First-principles data

| Compound | Case | Functional | Remark | Result |
|---|---|---|---|---|
| gaseous Ta(OEt)⁺ | quartet, cation of: ethoxotantalum | ωB97X-D3(BJ) | a ground state's spin is unsure | vibrational zero-point energy 1.923 eV |
| gaseous GeH(NH2)2⁻ | singlet, anion of: diamidohydridogermanium | ωB97X-D3(BJ) | - | vibrational zero-point energy 1.554 eV; lowest harmonic vibrational frequency 207 1/cm; ω_max (harmonic) 3585 1/cm |
| gaseous Ru(MeCp)H⁺ | doublet, cation of: hydrido(methylcyclopentadienyl)ruthenium | ωB97X-D3(BJ) | - | vibrational zero-point energy 3.276 eV |
| gaseous LaBr2⁻ | singlet, anion of: lanthanum dibromide | ωB97X-D3(BJ) | - | vibrational zero-point energy 0.028 eV |
| gaseous AsMe2(SMe)⁻ | doublet, anion of: (methanethiolato)dimethylarsine | ωB97X-D3(BJ) | the ion is at best metastable | vibrational zero-point energy 3.024 eV |
| gaseous Zn(NH2)⁻ | singlet, anion of: amidozinc | ωB97X-D3(BJ) | - | vibrational zero-point energy 0.604 eV |
| gaseous AlFBr2⁻ | doublet, anion of: dibromofluoroaluminium | ωB97X-D3(BJ) | - | vibrational zero-point energy 0.115 eV |
| gaseous Co(CO)(NO)(NCMe)⁺ | doublet, cation of: (acetonitrile)(carbonyl)(nitrosyl)cobalt | ωB97X-D3(BJ) | - | vibrational zero-point energy 1.687 eV |
| gaseous LaCl2(NEtMe) | name: dichloro(ethylmethylamido)lanthanum | ωB97X-D3(BJ) | - | vibrational zero-point energy 3.041 eV |
| gaseous WCp2⁻ | doublet, anion of: bis(cyclopentadienyl)tungsten | ωB97X-D3(BJ) | - | vibrational zero-point energy 4.487 eV |
| gaseous RuO2H⁺ | triplet, rearranged, cation of: hydridodioxoruthenium | ωB97X-D3(BJ) | - | vibrational zero-point energy 0.433 eV |
| gaseous Ir(iPr-amd)(CO)2⁻ | doublet, anion of: dicarbonyl(N,N'-diisopropylacetamidinato)iridium | ωB97X-D3(BJ) | - | vibrational zero-point energy 7.077 eV |